compound  case  theory  remark  reaction threshold energy from thermochemistry at 0 K [eV]
dissociative electron attachment to gas-phase GaHCl<sub>2</sub> yielding GaHCl⁻ + Cl  -  B2GP-PLYP-D3(BJ)//ωB97X-D3(BJ)  not checked against measurements  2.42
reaction BCl<sub>2</sub>(AsH<sub>3</sub>)(g) + e⁻ → BCl(AsH<sub>3</sub>)⁺(g) + Cl(g) + 2e⁻  -  r2SCAN-D4//ωB97X-D3(BJ)  not checked against measurements  11.23
gas-phase dissociative electron attachment e⁻ + GeMe3(OiPr) → GeMe2(OiPr)⁻ + CH3  -  r2SCAN-D4//ωB97X-D3(BJ)  not checked against measurements  1.62
gas-phase ion-pair formation e⁻ + LaCl2(NHMe) → LaCl(NHMe)⁺ + Cl⁻ + e⁻  -  B2GP-PLYP-D3(BJ)//ωB97X-D3(BJ)  not checked against measurements  7.14
gas-phase dissociative ionization e⁻ + InMe3(py) → InMe2(py) + CH3⁺ + 2 e⁻  py: pyridine  B2GP-PLYP-D3(BJ)//ωB97X-D3(BJ)  not checked against measurements  12.55
dissociative electron attachment to gas-phase Rh(OH)<sub>2</sub> producing Rh(OH)⁻ and OH  -  r2SCAN-D4//ωB97X-D3(BJ)  not checked against measurements; a ground state's spin is unsure  2.30
gas-phase ion-pair formation e⁻ + Hf(MeCp)(NMe2)2 → Hf(MeCp)(NMe2)⁺ (rearranged) + NMe2⁻ + e⁻  -  B2GP-PLYP-D3(BJ)//ωB97X-D3(BJ)  not checked against measurements  8.90
reaction TaOCl(g) + e⁻ → TaO⁺(g) + Cl(g) + 2e⁻  -  r2SCAN-D4//ωB97X-D3(BJ)  not checked against measurements; a ground state's spin is unsure; lacks the spin-orbit correction  12.54
ion-pair process e⁻ + CrO<sub>2</sub>(NH<sub>2</sub>)<sub>2</sub> → [CrO<sub>2</sub>(NH<sub>2</sub>)]⁻ + [NH<sub>2</sub>]⁺ + e⁻ (gas phase)  -  PBE0-D3(BJ)//ωB97X-D3(BJ)  not checked against measurements; the double hybrid and the other functionals disagree; a structure keeps a stray imaginary mode  11.44
gas-phase dissociative ionization e⁻ + GaCl2(OiPr) → GaCl2⁺ + OiPr + 2 e⁻  -  r2SCAN-D4//ωB97X-D3(BJ)  not checked against measurements  11.79
gas-phase reaction e + La(SH) → SH⁺ + La + 2e  -  r2SCAN-D4//ωB97X-D3(BJ)  not checked against measurements; an atom's spin-orbit lowering may be too small  14.15
gas-phase dissociative ionization e⁻ + α-terpinene → C10H15⁺ (SMILES C[C](C)C1=CC=C(C)CC1) + H + 2 e⁻  parent molecule: 1-isopropyl-4-methyl-1,3-cyclohexadiene  CCSD(T)//ωB97X-D3(BJ)  -  9.55
gas-phase dissociative electron attachment e⁻ + WF5(NEt2) → WF5 + NEt2⁻  -  ωB97M-V//ωB97X-D3(BJ)  not checked against measurements  2.31
gas-phase EI fragmentation pathway GeH<sub>2</sub>FCl + e⁻ → GeHFCl + H⁺ + 2e⁻  -  PBE0-D3(BJ)//ωB97X-D3(BJ)  not checked against measurements  16.97
gas-phase dissociative ionization e⁻ + Al(iPr) → Al⁺ + iPr + 2 e⁻  -  ωB97M-V//ωB97X-D3(BJ)  not checked against measurements  8.27
the gas-phase dissociative ionization e⁻ + Si(nPr)Cl3 → SiCl3 + nPr⁺ (rearranged) + 2 e⁻  -  CCSD(T)//ωB97X-D3(BJ)  not checked against measurements  11.22
reaction GaH<sub>2</sub>Br(g) + e⁻ → GaHBr⁺(g) + H(g) + 2e⁻  -  ωB97M-V//ωB97X-D3(BJ)  not checked against measurements  10.65
the gas-phase dissociative ionization e⁻ + AlHBr2 → AlHBr⁺ + Br + 2 e⁻  -  B2GP-PLYP-D3(BJ)//ωB97X-D3(BJ)  not checked against measurements  11.56
dissociative electron attachment to gas-phase IrOCl3 yielding IrCl3⁻ + O  -  ωB97M-V//ωB97X-D3(BJ)  not checked against measurements; unsure, as CCSD(T) disagrees; a ground state's spin is unsure  0.10
gas-phase dissociative ionization e⁻ + SiMe(OEt)2 → SiMe(OEt)⁺ + OEt + 2 e⁻  -  B2GP-PLYP-D3(BJ)//ωB97X-D3(BJ)  not checked against measurements; a structure keeps a stray imaginary mode  11.08
gas-phase ion-pair formation e⁻ + AlCl(OtBu) → Al(OtBu)⁺ + Cl⁻ + e⁻  -  r2SCAN-D4//ωB97X-D3(BJ)  not checked against measurements  7.96
gas-phase ion-pair formation e⁻ + Rh(C5Me5)(CO)2 → Rh(CO)2⁻ + C5Me5⁺ + e⁻  -  B2GP-PLYP-D3(BJ)//ωB97X-D3(BJ)  not checked against measurements  8.37
the gas-phase dissociative ionization e⁻ + In(tBu)2 → In(tBu) + tBu⁺ + 2 e⁻  -  B2GP-PLYP-D3(BJ)//ωB97X-D3(BJ)  not checked against measurements  7.40
gas-phase dissociative ionization e⁻ + PEt → P⁺ + C2H5 + 2 e⁻  -  CCSD(T)//ωB97X-D3(BJ)  not checked against measurements  13.00
gas-phase dissociative electron attachment e⁻ + RuMeCl → RuCl⁻ + CH3  -  ωB97M-V//ωB97X-D3(BJ)  not checked against measurements; a ground state's spin is unsure  0.82
gas-phase dissociative ionization e⁻ + SiMe(SiH3) → Si(SiH3) + CH3⁺ + 2 e⁻  -  r2SCAN-D4//ωB97X-D3(BJ)  not checked against measurements  12.97
the gas-phase dissociative electron attachment e⁻ + MoCp(CO)(NO) → Mo(CO)(NO) + Cp⁻  -  ωB97M-V//ωB97X-D3(BJ)  not checked against measurements; the double hybrid and the other functionals disagree; a ground state's spin is unsure  2.79
gas-phase dissociative ionization e⁻ + CoMe(CO)3 → Co(CO)3 + CH3⁺ + 2 e⁻  -  r2SCAN-D4//ωB97X-D3(BJ)  not checked against measurements; the double hybrid and the other functionals disagree; a ground state's spin is unsure  11.83
the gas-phase ion-pair formation e⁻ + AlCl(NH3) → AlCl⁻ + NH3⁺ + e⁻  -  PBE0-D3(BJ)//ωB97X-D3(BJ)  not checked against measurements  10.25
SiH<sub>2</sub>⁺ + NSi<sub>2</sub>H<sub>6</sub> + 2e⁻ channel in electron ionization of gas-phase SiH<sub>2</sub>(NSi<sub>2</sub>H<sub>6</sub>)  -  CCSD(T)//ωB97X-D3(BJ)  not checked against measurements  12.85
fragmentation of gaseous FSO<sub>3</sub>H into SO<sub>2</sub>F and OH⁻ upon electron capture  parent molecule: fluorosulfonic acid  ωB97M-V//ωB97X-D3(BJ)  not checked against measurements  2.20
gas-phase negative ion formation via e⁻ + BeCl<sub>2</sub> → BeCl + Cl⁻  -  CCSD(T)//ωB97X-D3(BJ)  not checked against measurements  2.05